First-principles data

According to PET-OMat-S (machine-learned potential), MgZn3S3Se (P3m1) has a cell volume per atom of 21.8 Å3/atom.
According to DFT (PBE), NaCrTeS4 (P2/m) (uniaxial strain ε = -3% along [010]) has a maximum first-shell S–neighbour separation r_max of 2.957 Å and a mean transverse normal strain of 0.690 %.